Calculated properties

r2SCAN+U, with Eu²⁺ and U = 5 eV gives EuNiCu in Imma, #74 a position of the lowest empty 4f level by r2SCAN+U of 8.0 eV and a position of the highest filled 4f level by r2SCAN+U of -1.5 eV.
r2SCAN+U, with Eu²⁺ and U = 5 eV gives scheelite-type EuWO4 a position of the lowest empty 4f level by r2SCAN+U of 13.6 eV and a position of the highest filled 4f level by r2SCAN+U of 2.9 eV.